Calculated properties

| compound | symmetry | method | computed bandgap energy [eV] |
|---|---|---|---|
| AgBSe2 | No. 122 | DFT-HSE06 | 2.62 |
| KTl2AsBr6 | No. 148 | DFT-HSE06 | 3.62 |
| ScFeC | C2/m | DFT-r2SCAN | 0.00 |
| YHf3 | No. 194 | DFT-r2SCAN | 0.00 |
| TiV2O7 | Pa-3 | DFT-HSE06 | 3.43 |
| Rb2SeCl6 | No. 225 | r2SCAN+rVV10 | 2.55 |
| Ba4CoTi2O10 | No. 64 | r2SCAN+U | 1.92 |
| C15H12N2O2 | No. 9 | r2SCAN+rVV10 | 2.71 |
| AgBiF4 | I41md | DFT-HSE06 | 4.78 |
| LiBrCl4 | No. 2 | DFT-HSE06 | 3.23 |
| CuGa4Al | I4/mcm | DFT-r2SCAN | 0.00 |
| Sr2LaUO6 | No. 14 | DFT-HSE06 | 3.90 |